First-principles data

At the r2SCAN+rVV10 level, an isolated Cu adatom on Cu(111) with in-surface Sb at a concentration of 1/4 ML (remark: the added element's arrangement is assumed) shows a shortest interatomic distance to Cu at the top of the lowest hopping barrier of 2.25 Å, a height above the topmost atom of the clean surface at the saddle point of the lowest-barrier hop of 1.25 Å, a q_Bader(TS), lowest-barrier hop of 0.13 e and a magnitude of the adatom's Hirshfeld spin moment at the transition state of the lowest-barrier hop of 0.00 μB. At the HSE06+rVV10 on r2SCAN+rVV10 geometries level, one Re atom on substrate-free graphene with a hexagonal six-atom vacancy whose 6 undercoordinated edge atoms are exchanged for O (remark: the same calculation in r2SCAN+rVV10 missed its lab check; a second code binds it more weakly) shows a transition-state energy for penetration relative to the free atom of 0.31 eV. According to r2SCAN+rVV10, the etch step *MoF2 + *F → MoF3(g) (the Mo is an adatom, and takes F from the terrace) on (110) surface of molybdenum carrying 3.6 F per nm² on the terrace (1.12 nm^2 surface supercell) (remark: not checked against measurements; a structure isn't fully relaxed; the open-shell product is less sure) has an E_des of the gaseous product of 4.15 eV. At the LC-ωPBE-D3(BJ)/SMD//B3LYP-D4 with no outer waters level, the aqueous equilibrium [Al(H2O)6]³⁺ + C3H2O4²⁻ ⇌ [Al(C3H2O4)(H2O)4]⁺ + 2 H2O (ligand, in any protonation state: malonate) (remark: the same calculation in ωB97M-V/SMD missed its lab check; the method's mean absolute error on like measurements is 8.8 log units) shows a log10 K_assoc at T = 25 °C of 25.9. At the ωB97M-V//PBE0-D3(BJ) in PySCF level, the gas-phase reaction SiMe3I → SiMe3 + I shows a ΔH_diss(298 K) of the bond of 337.5 kJ/mol. At the HSE06 on r2SCAN geometries level, a Zn atom (bonded to 4 O; 3.13 Å from the defect) at an O vacancy (charge +2; the missing O was bonded to 2 In and 1 Zn; nearest metals Zn at 2.0 Å, In at 2.1 Å, In at 2.3 Å, Zn at 2.7 Å and Zn at 3.1 Å) in glassy InGaZnO4 (remark: such values missed their lab check; a learned potential made the glass) shows a ⁶⁷Zn quadrupolar coupling constant C_Q of -37.3 MHz. At the r2SCAN+rVV10 level, the reaction Si2H6(g) → SiH3* + SiH3* (dissociative adsorption) at the two atoms of one dimer (bare Si and bare Si) on otherwise Cl-passivated Si(001)-2×1 surface (periodic surface cell, 2.36 nm²) shows a Si-Si distance at the transition state (a bond that the reaction forms, shorter of two) of 3.02 Å, a Si-Si distance at the transition state (a bond that the reaction forms, longer of two) of 3.37 Å, a d(Si–Si) at the TS (bond cleaved) of 2.41 Å and a lower bound on the imaginary vibrational wavenumber of the transition state of 74 cm-1. At the ωB97M-V/C-PCM//B3LYP-D4 level, the aqueous cleavage of the W-O bond of WO2(OH)-OWO2OH (a cluster model of WO3) by water (helped by NH3) (3 further explicit waters, etchant at 1 mol/L, hydrolysis) (remark: this method missed its lab check; includes the metal's uptake of water; the metal may hold too few waters; forms with a further bridge, which can be much lower, were left out) shows a G_rel of the reactant complex (RC) at 25 °C, with the infinitely separated reactants set to zero of -111.6 kJ/mol, a G(TS) − ΣG(isolated reactants) for W–O bond cleavage at 25 °C of -50.6 kJ/mol and a Gibbs free energy change from the separated reactants to the product complex at 25 °C of -53.7 kJ/mol. According to PBE0-D3(BJ), the gas-phase reaction Sb(OEt)3 → SbH(OEt)2 + MeCHO (remark: not checked against measurements) has an enthalpy of activation, ΔH‡, at T = 298 K for one step of 166.7 kJ/mol and a one-step entropy change on activation at 298 K and 1 bar of -19 J/(mol K). According to binary-encounter-Bethe (BEB) theory on Hartree-Fock orbitals with an ωB97M-V threshold, gaseous TaMe5 (name: pentamethyltantalum) (remark: not checked against measurements; Hartree-Fock's electronic state may differ from DFT's) has a peak total electron-impact ionisation cross-section of 20.6 Å² and an electron ionization (EI) cross-section peak energy of 70 eV. According to HSE06 on r2SCAN geometries, an O atom (bonded to 3 Ga; 3.17 Å from the defect) at an O vacancy holding one H (charge -1; as H on metal; the missing O was bonded to 3 Ga; nearest metals Ga at 1.7 Å, Ga at 1.9 Å, Ga at 2.3 Å, Ga at 3.4 Å and Ga at 3.6 Å) in amorphous Ga2O3 (remark: such values missed their lab check; a learned potential made the glass; metals trap two of the electrons, and in HSE06 such forms are almost never as stable as charge +1) has a nuclear quadrupole coupling constant C_Q of ¹⁷O of 5.68 MHz. According to r2SCAN ΔSCF on HSE06 geometries, an O atom (bonded to 2 Si at 1.61 Å with an angle of 138°; 5.4 Å into the amorphous SiO2 from the interface at the C face (000-1) of 4H-SiC) in a stack of SiO2 on the polar faces of 4H-SiC (model 2) (remark: atoms' shifts narrowly missed their lab check; one small model of the interface) has an O 1s core-level shift with respect to the mean binding energy in the a-SiO2 interior of -0.15 eV. At the transition-state theory on r2SCAN+rVV10 level, the reaction O-H* + GaMe3 → O-GaMe2* + CH4 (GaMe3 = trimethylgallium) at a full inhibitor layer of (dimethylamino)trimethylsilane (bound by SiMe3(NMe2) + H* → SiC3H9* + C2H7N; 2.7 per nm²), less one molecule per cell, on amorphous Al2O3 with 7.2 OH per nm² (1.11 nm² cell, gas at 10 Pa) (remark: not checked against measurements; one patch of a glass that a learned potential made; the slab has a lower form; with estimated vibrations) shows a log10 of the net rate per site in s⁻¹ at 150 °C, for this reaction in the absence of competing ones of 4.4, a log10 of the net rate per site in s⁻¹ at 250 °C, for this reaction in the absence of competing ones of 4.3 and a log10 of the net rate per site in s⁻¹ at 350 °C, for this reaction in the absence of competing ones of 4.2. According to ωB97M-V//r2SCAN+rVV10 with a CCSD(T) cluster correction, the reaction OMe* + SiMe3(NMe2) → NMe2* + SiMe3(OMe) (SiMe3(NMe2) = (dimethylamino)trimethylsilane) on α-cristobalite SiO2(101) with 4.9 OCH3 per nm² (1.63 nm² cell) (remark: not checked against measurements) has a reaction energy from the separated reactants to the adsorbed products of -0.46 eV, a reaction energy between isolated reactants and isolated products of 0.03 eV and a by-product desorption energy of 0.50 eV. At the B2GP-PLYP-D3(BJ)//ωB97X-D3(BJ) level, the gas-phase dissociative ionization e⁻ + BCl2Br → BClBr⁺ + Cl + 2 e⁻ (remark: not checked against measurements) shows a minimum energy thermochemically required for the reaction at 0 K of 12.16 eV. According to optB88-vdW//r2SCAN+rVV10, an inhibitor layer of phenol (bound by phenol → C6H5O* + ½ H2) on clean W(110) (simulation cell cross-section 1.48 nm²) (remark: r2SCAN+rVV10 missed its lab check on layers' densities and losses) has a maximum coverage before sites run out or added molecules gain over 2.0 eV less than the first of 3.4 molecules per nm². At the GGA-PBEsol level, Zn-doped polar orthorhombic Hf0.5Zr0.5O2 (Pca2₁) with Zn on 3.12% of cation sites and charge-compensating vacancies on 1.56% of O sites (film orientation (111), -2% biaxial strain, Zr16Hf15ZnO63 simulation cell, one quasi-random structure) (remark: not checked against measurements) shows a lattice constant a of 5.194 Å, a unit-cell edge b of 5.005 Å and a c lattice parameter of 5.037 Å. At the rev-vdW-DF2 level, W in place of one Ru atom 4.2 Å below the Ru(0001) surface (remark: this method missed its lab check on pure metals) shows a substitution energy of W for Ru relative to bulk W and bulk Ru of -0.20 eV. According to r2SCAN+rVV10, the reaction Hf(OiPr)4 → Hf(OiPr)3* + OiPr* (Hf(OiPr)4 = tetraisopropoxohafnium) on amorphous TiO2 with 4.1 OH per nm² (1.46 nm² cell) (remark: not checked against measurements; one patch of a glass that a learned potential made) has a reaction energy from the separated reactants to the adsorbed products of -2.34 eV. At the TASK on r2SCAN geometries level, heavily magnesium-doped InAs (F-43m, 1.1×10²¹ dopant atoms/cm³ on 6.25% of the indium sites) (periodic doping, neutral charge state, lattice vectors held at pristine r2SCAN+rVV10 values, SOC off) (remark: not checked against measurements) shows a hole–dopant scattering potential (rms matrix element × cell volume) for states 0.73 Å⁻¹ apart and 0.26 eV from the band edge of 19 eV Å³. At the LAK on r2SCAN geometries level, InGaZnO4 (R3m) containing 3.1×10²¹ cm⁻³ of F_O defects (6.25% of O sites) (crystal with Ga and Zn in separate layers, periodic array of neutral dopants, site beside 1 Ga and 3 Zn, at the undoped r2SCAN lattice, site symmetry 3m, no spin-orbit coupling) (remark: not checked against measurements; another form is close in energy, and other methods may prefer it) shows an ε_F − ε_c for the undoped host with a jellium background at matched electron concentration of 1.961 eV. At the r2SCAN-D4//PBE0-D3(BJ) level, the gas-phase reaction P(OMe)3 → PH(OMe)2 + HCHO (remark: not checked against measurements) shows an enthalpy of activation, ΔH‡, at T = 298 K for one step of 245.2 kJ/mol. At the CCSD(T)//ωB97X-D3(BJ) level, gaseous TiH2 (name: titanium dihydride) (remark: not checked against measurements) shows a VIE of 7.68 eV, an ionization energy (adiabatic, cation rearranged) of 7.11 eV and an EA_vert of 0.55 eV. According to r²SCAN, an In atom (bonded to 6 O; 2.73 Å from the defect) at interstitial H (charge -1; as a hydroxyl; nearest metals Zn at 2.4 Å, Zn at 2.6 Å, In at 2.7 Å, In at 2.7 Å and Zn at 2.8 Å) in amorphous mixed oxide of indium, gallium and zinc in the atomic proportions 2:1:3 (remark: not checked against measurements; a learned potential made the glass; it may ionize in a larger cell; metals trap two of the electrons, and in HSE06 such forms are almost never as stable as charge +1; includes a lasting rearrangement of the glass; without the cell's charged background, about 0.2 eV higher per unit of positive charge; with the core hole its sign may differ) has an initial-state chemical shift of the In 1s binding energy from its mean in the defect-free film of -0.29 eV and an initial-state contribution to the In 1s binding energy shift, referenced to the same atom with no defect present of -0.05 eV. According to GGA-PBEsol, rutile TiO2 with 1 Al for Ti and 1 Ta for Ti in 8 formula units (lowest arrangement found, (110) film clamped to the lattice of RuO2, space group Cm, the ideal rutile cell's axes a ≤ b) (remark: the same calculation in r2SCAN+rVV10 missed its lab check; for one orientation of the dopants; the cell is polar, so this may be a frozen ferroelectric's response; r2SCAN+rVV10 missed a lab check of how strain shifts anatase's soft mode; undoped rutile TiO2 comes out much too soft) has a soft-mode frequency (E ∥ a) of 91 cm-1, a soft-mode frequency along the b axis of 91 cm-1, a soft-mode frequency (E ∥ c) of 81 cm-1, a fraction of the a-axis ionic permittivity due to the soft mode of 0.19, a soft-mode fraction of the ionic dielectric tensor component ε_ion,bb of 0.19 and a proportion of the ionic dielectric response along c arising from the soft phonon of 0.14. At the optB86b-vdW level, parallel-stacked bilayer WS2 in AbA BcB registry (under 1 GPa of vertical compressive stress, atomic planes lettered upward, capitals mark anions) (remark: not checked against measurements) shows a valence band edge referenced to the upper vacuum level of -5.482 eV and an E_C − E_vac,top of -4.115 eV. At the CCSD(T)//ωB97X-D3(BJ) level, the gas-phase dissociative electron attachment e⁻ + TeMeBr → TeBr⁻ + CH3 (remark: not checked against measurements) shows a minimum energy thermochemically required for the reaction at 0 K of -0.18 eV. At the r2SCAN-D4//ωB97X-D3(BJ) level, the gas-phase dissociative electron attachment e⁻ + GeCl3(Me-amd) → GeCl3⁻ + Me-amd (Me-amd: N,N'-dimethylacetamidinato) (remark: not checked against measurements) shows a minimum energy thermochemically required for the reaction at 0 K of -0.66 eV. At the rev-vdW-DF2 level, cyclo[C(CH2CH3)(SiH)CHCHCHCH] adsorbed on Ni/Si-terminated NiSi(010) (axes b < a < c) shows a d_min(Si_ads-Si_surf) of 2.32 Å, a shortest Si–Ni bond length between adsorbate and surface of 2.36 Å, a shortest C–Ni bond length between adsorbate and surface of 2.15 Å, a shortest C–Si bond length between adsorbate and surface of 1.92 Å, a d_max(C-C) within the adsorbate of 1.56 Å and an intra-adsorbate C–Si bond length of 1.97 Å. According to transition-state theory on optB88-vdW//r2SCAN+rVV10, the reaction [CH3O]* + Mo(NtBu)2(NMe2)2 → NMe2* + [CH3O]Mo(NtBu)2(NMe2) (Mo(NtBu)2(NMe2)2 = bis(tert-butylimido)bis(dimethylamido)molybdenum) at a full inhibitor layer of trimethoxy(propyl)silane (bound by Si(nPr)(OMe)3 → SiC5H13O2* + CH3O*; 1.7 per nm²), less one molecule per cell, on pristine TiN(100) (1.78 nm² slab cell, gas phase at 10 Pa) (remark: not checked against measurements; from a constrained structure, not a true saddle; in the adsorbed product the ligand only bridges to the surface; the constraint may raise the top; the products lie above the transition state; with estimated vibrations) has a log10 of the reverse rate constant in s⁻¹ at 250 °C of 8.9. According to r²SCAN, interstitial H at the coincidence interface of tetragonal MoSi2(110) with bcc Ta(110) (1.06 nm² of interface per solute atom, supercell with 3:7 surface cells, rotation angle 24.7°, in-plane strains in Ta of 1.4% and -3.1%) (remark: not checked against measurements; an idealized interface, with no sites tried inside the Ta) has a most negative segregation energy from an interstitial site in bulk MoSi2 (negative if segregation is favoured) of -1.68 eV. At the B2GP-PLYP-D3(BJ)//ωB97X-D3(BJ) level, the gas-phase dissociative electron attachment e⁻ + Ti(OiPr)3 → Ti(OiPr)2 + OiPr⁻ (remark: not checked against measurements) shows a minimum energy thermochemically required for the reaction at 0 K of 2.99 eV.